Q: What does DFT-r2SCAN give for a neutral Ag vacancy (site 5 of 6) in BaAg10Zn2 [P-1] (26-atom cell)?
A: The mean radial displacement of the defect's first coordination shell (positive outward) is -0.013 angstrom and the maximum host-atom displacement is 0.159 angstrom.

Task: estimate the DFT-r2SCAN result for a V_Al[0] center in AlZnLa [C2/m] (supercell of 24 atoms).
Answer: mean radial displacement of the defect's first coordination shell (positive outward) 0.112 angstrom and maximum host-atom displacement 0.281 angstrom

Task: estimate the DFT-r2SCAN result for a V_Sb[0] center (site 1 of 4) in Al5Ga2Sb7 [I-4m2] (supercell of 28 atoms).
Answer: mean radial displacement of the defect's first coordination shell (positive outward) -0.240 angstrom and maximum host-atom displacement 1.137 angstrom

Q: What does DFT-r2SCAN give for a V_O[0] center (site 6 of 8) in Na2Te3Mo3O16 [C2] (supercell of 24 atoms)?
A: The mean radial displacement of the defect's first coordination shell (positive outward) is 0.318 angstrom and the maximum host-atom displacement is 1.046 angstrom.

Task: estimate the DFT-r2SCAN result for a C_Ni[0] center in nickel carbide (Ni3C) [P6322] (supercell of 24 atoms).
Answer: mean radial displacement of the defect's first coordination shell (positive outward) -0.546 angstrom and maximum host-atom displacement 0.770 angstrom

Task: estimate the DFT-r2SCAN result for a V_K[0] center in KBOC (K3B6O10Cl) [R3m] (supercell of 60 atoms).
Answer: mean radial displacement of the defect's first coordination shell (positive outward) 0.072 angstrom and maximum host-atom displacement 0.328 angstrom

Q: What does DFT-r2SCAN give for a Hf_Ti[0] center in Ti2WHfO8 [C2] (supercell of 36 atoms)?
A: The mean radial displacement of the defect's first coordination shell (positive outward) is 0.062 angstrom and the maximum host-atom displacement is 0.132 angstrom.

Task: estimate the DFT-PBEsol result for a neutral Ru vacancy in Zr3RuFe2 [P4/mmm] (24-atom cell).
Answer: mean radial displacement of the defect's first coordination shell (positive outward) -0.033 angstrom and maximum host-atom displacement 0.058 angstrom

Q: What does DFT-r2SCAN give for a V_Li[0] center (site 1 of 2) in ThCaLi2Te4 [P2/m] (supercell of 32 atoms)?
A: The mean radial displacement of the defect's first coordination shell (positive outward) is 0.038 angstrom and the maximum host-atom displacement is 0.060 angstrom.

Task: estimate the DFT-r2SCAN result for a neutral Fe vacancy (site 2 of 5) in Fe7NiB4 [Amm2] (36-atom cell).
Answer: mean radial displacement of the defect's first coordination shell (positive outward) -0.035 angstrom and maximum host-atom displacement 0.107 angstrom

Task: estimate the DFT-HSE06 result for a V_O[0] center (4-fold site) in BaH4O3 [Pmc21] (supercell of 32 atoms).
Answer: mean radial displacement of the defect's first coordination shell (positive outward) -0.679 angstrom and maximum host-atom displacement 0.709 angstrom

Task: estimate the DFT-r2SCAN result for a Ni_V[0] center in GaNiV [I4mm] (supercell of 27 atoms).
Answer: mean radial displacement of the defect's first coordination shell (positive outward) -0.011 angstrom and maximum host-atom displacement 0.053 angstrom